First-principles data

- Hf4Ir7Ge6 (space group Im-3m): r2SCAN, with faces that a learned potential relaxed and DFT didn't E_f (5 nm NP, from slabs relaxed by MLIP, not DFT) -0.527 eV/atom
- SnBi4Po7 (space group P-3m1): rev-vdW-DF2 magnetic moment per atom 0.00 μB per atom
- Tl2CuAsO4 (space group P21), interstitial H: the study of a defect in HSE06 (on r2SCAN's structures) defect acceptor ionization energy EA − EV calculated with HSE06 2.45 eV, deepest defect transition level measured from the nearer of the VBM and CBM (HSE06) 0.42 eV, interstitial H donor level below the CBM (HSE06) 0.42 eV
- Y2MgSiO6 (space group P21/c): DFT-r2SCAN formation energy from the elements -3.46 eV/atom
- Ba2C3 (space group Pnnm), (110) surface: DFT-r2SCAN ionization energy 1.87 eV
- ordered PtSn0.5Si0.5 (space group P21/m): DFT-PBEsol formation energy from the elements -0.61 eV/atom
- LaAlN2 (space group I-42d): the study of doping limits (r2SCAN, against HSE06's band edges) n-type doping limit below the conduction band minimum 1.33 eV
- KNbO2 (space group P63/mmc): DFT-r2SCAN weighted surface energy γ̄ (Wulff shape) 0.82 J m-2, Wulff area fraction of the main facet family 48 %, flatness of the equilibrium crystal habit 1.96, equilibrium crystal shape (ECS) elongation 1, E_form (5 nm NP) -2.232 eV/atom
- Y2ZnSe4 (space group Fd-3m): DFT-r2SCAN B0 61 GPa
- double perovskite BYNO: DFT-PBEsol density ρ 6.17 g/cm^3, energy relative to the most stable decomposition products 5 meV atom⁻¹ [measured: density 6.11 g/cm³]
- CuMgZnTe3 (space group C2/m): r2SCAN+rVV10 (remark: the magnetic order is undecided) maximum magnetic moment on an individual atom 0.12 Bohr magnetons, saturation magnetisation μ_0M_s 0.02 T, abs((N_↑ − N_↓)/(N_↑ + N_↓)) at EF 8 %, FM stabilisation energy against the most favourable competing order 4 meV per magnetic atom
- Pt10Au5B2 (space group P31m): DFT-r2SCAN formation energy from the elements -0.09 eV/atom
- BaScO2 (space group P4/nmm): DFT-r2SCAN density ρ 5.07 g/cm^3, energy relative to the most stable decomposition products 232 meV atom⁻¹, crystal binding energy relative to isolated atoms 5.86 eV/atom, DOS at the Fermi level 0.35 per eV per atom
- chalcopyrite BeSiAs2: HSE06 with spin-orbit coupling computed band-gap energy 1.55 eV
- Li2LuYO4 (space group I-4m2): PBE0 magnetic moment per atom 0.00 μB per atom
- Ni4Pd2In2N(114) surface (space group I4/mmm), nonmagnetic calculation: DFT-r2SCAN surface energy 1.36 J m-2